Calculations on an As vacancy in the interfacial region of pseudomorphic In<sub>0.5</sub>Ga<sub>0.5</sub>P on GaAs(001) (4.9 Å from the interface 1 plane, in GaAs, coordinated to 4 Ga) with HSE06 (remark: one site in one model; a metastable level; the defect moves or rebonds away from this site; not converged with the cell's size; this method missed its lab check) yield a thermodynamic charge-state transition energy (-1/-2) from the valence band top of GaAs of 1.17 eV, an energy from the -1/-2 defect transition level up to the GaAs CBM of 0.08 eV, a thermodynamic charge-state transition energy (-1/-2) from the valence band top of In<sub>0.5</sub>Ga<sub>0.5</sub>P of 1.52 eV, an energy from the -1/-2 defect transition level up to the In<sub>0.5</sub>Ga<sub>0.5</sub>P CBM of 0.24 eV, a thermodynamic charge-state transition energy (-2/-3) from the valence band top of GaAs of 0.72 eV and an energy from the -2/-3 defect transition level up to the GaAs CBM of 0.53 eV.
Calculations on an O atom (bonded to 3 Ga; 2.95 Å from the defect) at an O vacancy (charge +2; the missing O was bonded to 2 Ga and 1 Zn; nearest metals Ga at 1.9 Å, Zn at 2.0 Å, Ga at 2.7 Å, Ga at 3.3 Å and Zn at 3.4 Å) in Ga-Zn-O in the amorphous phase (Ga:Zn at. ratio 1:1) with r2SCAN (remark: such values missed their lab check; a learned potential made the glass) yield a C_Q (e²qQ/h) of ¹⁷O of 5.95 MHz and a quadrupolar asymmetry of 0.49.
Calculations on substitutional scandium on the rhodium site in RhSi in Pnma, #62 with r2SCAN (remark: not checked against measurements) yield a solution energy of Sc relative to bulk Sc and bulk Rh of 1.28 eV.
With r²SCAN+rVV10, we obtain for the reaction O-H* + Si2Cl6 + NH3 → O-Si(SiCl3)Cl2* + NH3·HCl (first ligand exchange; SiCl3 = trichlorosilyl) on SiO<sub>2</sub>(101) (α-cristobalite, 4.9 single silanols/nm²) (1.63 nm² supercell) (remark: not checked against measurements) a co-adsorption energy, both molecules, before reaction (negative = bound) of -1.42 eV.
With harmonic transition-state theory on rev-vdW-DF2, we obtain for TaI<sub>5</sub>* → TaI<sub>4</sub>* + I* on the Al-terminated Al<sub>3</sub>Ta(110) surface with 7.2 CH<sub>3</sub>/nm² preadsorbed (surface cell area 1.4 nm²) (remark: this method missed its lab check on clean surfaces' barriers; the layer has a lower arrangement that the search missed; the layer rearranges into a higher form than its reference, and a lower one may exist; any barrier to entering the layer is left out; only an estimate, as no saddle converged; may be too fast, as any rise to the separated fragments isn't counted) a log10 γ (reaction probability per gas-phase collision with the surface, no blocking by the layer, 300 °C) of -2.3.
Calculations on the reaction NH2* + H2S → SH* + NH3 (surface group's replacement) on GaN(10-10) with Ga-NH<sub>2</sub> and N-H surface groups, one on each top Ga and N atom (0.99 nm² surface cell) with ωB97M-V//r²SCAN+rVV10 (remark: not checked against measurements; a higher saddle may lie on the way; the saddle covers only a later part of the step; the saddle covers only part of the step) yield an activation energy of the reverse reaction starting from the adsorbed products of 1.26 eV.
With HSE06, we obtain for Hf<sub>0.75</sub>Zr<sub>0.25</sub>O<sub>2</sub> with the monoclinic P21/c structure and 6.25% cationic substitution by Ge (zero stress, one Hf<sub>23</sub>Zr<sub>7</sub>Ge<sub>2</sub>O<sub>64</sub> special quasirandom structure (SQS)) a direction-averaged clamped-strain static permittivity of 18.1, a lowest principal static dielectric constant at constant strain of 15.7, an intermediate principal clamped static permittivity ε^S of 18.4 and a highest principal static relative permittivity at constant strain of 20.1.
With rev-vdW-DF2, we obtain for the reaction MoHCp(CO)3* → MoH(cyclo[CCHCHCHCH])(CO)3* + H* on Mo(110) precovered with 9.1 CO per nm² (surface cell area 1.75 nm²) (remark: this method missed its lab check on clean surfaces' barriers; the barrier may be too high, as the path starts above the reactants' lowest state; a lower path, on which other bonds change too, may exist; any barrier to entering the layer is left out) an apparent activation energy relative to the gas-phase reactant of -1.29 eV.
Calculations on substitutional tellurium on the phosphorus site next to a phosphorus vacancy defect in GaP (charge +1, spin 1/2, about C1 symmetry, nucleus: Ga with 3 P at 2.37 to 2.38 Å, with the most spin) with r²SCAN on HSE06 geometries (remark: this charge is never the stable one; the isotropic part lacks core polarization; in a test radical the isotropic part was over 25% off the all-electron value) yield an isotropic hyperfine parameter a(⁶⁹Ga) of 1613 MHz and a ⁶⁹Ga anisotropic hyperfine parameter b (A∥ = a + 2b) of 75.2 MHz.
With optB86b-vdW on r²SCAN geometries, we obtain for manganese impurity atoms dissolved in NiSi<sub>2</sub> in Fm-3m, #225 (rich limits from the elemental reference phases or the onset of spontaneous vacancy formation, neglecting secondary compound phases) (remark: not checked against measurements) a Ni-rich equilibrium activation enthalpy of interstitial diffusion, with its most stable site as the zero of energy of 4.29 eV and a Si-rich equilibrium activation enthalpy of interstitial diffusion, with its most stable site as the zero of energy of 5.10 eV.
With r²SCAN+rVV10, we obtain for a free-standing (011) slab of polar orthorhombic (Pca21) ZrO<sub>2</sub> with 12 cation layers (bulk polarization along c, pristine surfaces) (remark: not checked against measurements; it may have no barrier to the lower form; only metastable) a mean bond length in cation plane 1 from the P+ surface of 2.049 Å, a mean bond length in cation plane 2 from the P+ surface of 2.133 Å, a mean bond length in cation plane 3 from the P+ surface of 2.130 Å, a mean bond length in cation plane 4 from the P+ surface of 2.159 Å, a mean bond length in cation plane 5 from the P+ surface of 2.132 Å and a mean bond length in cation plane 6 from the P+ surface of 2.134 Å.
Calculations on substitutional Ga on the Ti site in amorphous TiB<sub>2</sub> (averaged over sites) with r2SCAN (remark: not checked against measurements; a learned potential made the glass) yield a site-substitution energy against elemental bulk Ga and Ti of 2.95 eV.
With rev-vdW-DF2, we obtain for the band of the Hf-O stretch of OH bonded to two Hf (the lower in wavenumber of 2 such; one mode per cell) at the reacting site before the step O-H* + O-HfCl3* → (O)2HfCl2* + HCl (earlier: HfCl4 binds at O-H and loses Cl as HCl) on OH-covered monoclinic HfO<sub>2</sub>(-111) (2.3 terminal OH nm⁻², 2.3 bridging OH nm⁻²) (cell area 1.3 nm²) an average length of the stretching bonds of 2.159 Å.
Calculations on a surface As atom (bonded to 2 Ga and In, and to C of the adsorbate; 0.4 Å below the adsorbate-free surface's top heavy atom) beside intact adsorbed hexafluoroacetylacetone (enol) on clean (110) surface of In<sub>0.5</sub>Ga<sub>0.5</sub>As (surface coverage 0.69 nm⁻²) with PBEsol ΔSCF on r²SCAN+rVV10 geometries (remark: its lab check passed, but had no case like this; the alloy is an ordered stand-in) yield a ΔBE(As 3d5/2) vs. the substrate peak of 0.63 eV.
With transition-state theory with Eckart tunneling on r²SCAN-D4//ωB97X-D3(BJ), we obtain for the gas-phase protolysis Ir(acac)(CO)2 + (CH3)2NNH2 → Ir(CH3N(CH3)NH)(CO)2 + Hacac (Hacac: acetylacetone (enol), acac: acetylacetonate) (remark: the same calculation in ωB97M-V missed its lab check on rates) a log10 of the high-pressure-limit rate constant (cm³ molecule⁻¹ s⁻¹) at 100 °C of -23.7, a log10 of the high-pressure-limit rate constant (cm³ molecule⁻¹ s⁻¹) at 200 °C of -22.0, a log10 of the high-pressure-limit rate constant (cm³ molecule⁻¹ s⁻¹) at 300 °C of -20.9 and a log10 of the high-pressure-limit rate constant (cm³ molecule⁻¹ s⁻¹) at 400 °C of -20.1.
With r²SCAN+rVV10, we obtain for a Sn atom (in Cl3Sn; bonded to 3 Cl, and to Si of the surface) of reacted SnCl4 (split into Cl3Sn (on Si) and Cl (on Si)) on Si(100)(2×1) with 0.5 ML OH and 0.5 ML H paired on each dimer, with OH confined to one side of the row (surface coverage 0.85 nm⁻²) (remark: the surface is metastable, as it has a lower form; other products may be lower) a shortest Sn–Cl bond length of 2.34 Å, a longest Sn–Cl bond of 2.38 Å, an interatomic distance of the Sn-Si bond (adsorbate to substrate) of 2.59 Å and a vertical position with respect to the top non-H surface atom prior to adsorption of 0.9 Å.
With rev-vdW-DF2//r²SCAN+rVV10, we obtain for the etch step *OH + *OH → *O + H2O(g) (H2O forming from OH and a neighbouring OH; once the site has reacted with 2 HF) on bare rutile SnO2(110) (1.29 nm² cell) (remark: not checked against measurements; sensitive to the slab's thickness; the initial surface may have a lower form) a rxn energy (to sep. products) of 3.30 eV and a reaction energy, products adsorbed (before desorption) of 1.33 eV.
Calculations on an Al atom (bonded to 2 C and Cl, and to N of the surface) of intact adsorbed AlMe2Cl on TiN(111) slab capped by a complete layer of NH in place of the next N plane (surface coverage 1.08 nm⁻²) with r²SCAN on r²SCAN+rVV10 geometries (remark: an idealized termination; a bond of the surface opens) yield a Bader charge on Al in the ground state of 2.33 e, a Bader charge of Al with the core hole (hole charge included) of 2.43 e and a number of electrons gained by the adsorbate on core-hole formation from Bader analysis, which overestimates the charge transfer of 0.41.
With r²SCAN+rVV10, we obtain for BCl<sub>3</sub> adsorbate on the clean (100) surface of nickel (intact molecule, surface coverage 1.04 nm^-2) (remark: at best metastable, as a reacted form is lower in r2SCAN+rVV10) a shortest bond from adsorbate Cl to surface Ni of 2.30 Å, a shortest bond from adsorbate B to surface Ni of 2.04 Å and a largest change in B-Cl bond length on adsorption of 0.165 Å.
Calculations on oxygen vacancy in amorphous gallium–zinc oxide (Ga:Zn atomic ratio 1:5) (sample #1 (150 atoms), Fermi level at the CBM, relative to ½O<sub>2</sub>) with HISS (remark: a learned potential made the glass; not checked against measurements) yield a min. E<sub>f</sub> over sites (charge state 0) of 3.34 eV.
With PBEsol on HSE06 geometries, we obtain for Cl on O's site next to F on O's site in alpha-Al2O3 in R-3c (charge +1, spin 1/2, about C1 symmetry, nucleus: Cl with 4 Al at 2.17 to 2.30 Å, part of the defect, 3.86 Å from the atom with the most spin) (remark: this charge is never the stable one) a ³⁵Cl NQCC of 15.4 MHz and a spin density integrated over the atom's Voronoi cell of 0.026 electrons.
With HSE06 on r²SCAN geometries, we obtain for an O atom (bonded to 3 In; 2.95 Å from the defect) at an O vacancy with one H 2.8 Å away (charge -1; as H on metal; the missing O was bonded to 3 In; the metals nearest to the vacant site are In at 1.4 Å, Zn at 2.0 Å, Zn at 2.4 Å, In at 2.5 Å and Zn at 3.2 Å) in amorphous In-Zn oxide (In:Zn = 2:1) (remark: such values missed their lab check; a learned potential made the glass; the structure isn't a minimum in HSE06; it may ionize in a larger cell; metals trap two of the electrons, and in HSE06 such forms are almost never as stable as charge +1) a C_Q (e²qQ/h) of ¹⁷O of 5.09 MHz.
With PBEsol ΔSCF on r²SCAN+rVV10 geometries, we obtain for a Si atom (in Cl3Si; bonded to 3 Cl, and to O of the surface) of the adsorbed product of the step O-H* + SiCl4 → O-SiCl3* + HCl on hydroxylated wurtzite ZnO(10-10) slab with surface densities of 3.0 terminal OH, 3.0 bridging OH and 3.0 H<sub>2</sub>O per nm² (surface coverage 0.75 nm⁻²) (remark: not checked against measurements; the product may have lower forms) a Si 2p3/2 CLS relative to Si coordinated to 4 Cl in an isolated SiCl<sub>4</sub> molecule of -2.42 eV.
Calculations on vacancy-mediated scandium diffusion in TiSi<sub>2</sub> in Fddd, #70 (replacing titanium, with a titanium-site vacancy as its partner, axes labelled in order of increasing length a, b, c) with RPBE on r²SCAN geometries (remark: not checked against measurements) yield a vacancy–solute binding energy, positive for attraction of 0.10 eV.